DFT results

1. L12 Ni3Fe (space group Pm-3m): r2SCAN meta-GGA D(E) averaged from about 0.2 eV below to about 0.2 eV above EF 0.600 states/eV per atom, ⟨vF⟩ 3.814 10⁵ m/s, degree of spin polarisation around EF -58.01 %, largest single-site spin moment (m_max) 3.191 Bohr magnetons [experiment: ordered moment 2.97 μB (Cu3Au type (L1_2), for Fe, 298 K, neutron diffraction and magnetization)]
2. orthorhombic InS (space group No. 58), +2.4% (100) biaxial strain: DFT (PBE) effective mass of electrons 0.40 m0 [experiment: unstrained InS (orthorhombic, Pnnm): electron mass 0.4 m_e]